isolated Sb adatom on H-passivated Si(111) with one H per top-layer Si atom, not reacted with the substrate by HSE06+D3(BJ)//r²SCAN+rVV10 (remark: the same calculation in r2SCAN+rVV10 missed its lab check; rests on an intact structure that is metastable against reacting with the surface) -> energy required to remove the adatom from the surface to vacuum as a free atom 0.28 eV